optB86b-vdW run on Ti-Au-Zn-Sn compound TiAuZnSn (space group #47) finished: formation energy = -0.31 eV atom⁻¹